Computed values

Calculations on BaMoAsPO8 in Cm with PBE (remark: doubtful: it includes the strain energy of another functional's geometry) yield a mixing energy relative to BaMoP2O8 and BaMoAs2O8 in the C2/m structure of 5.405 meV atom⁻¹.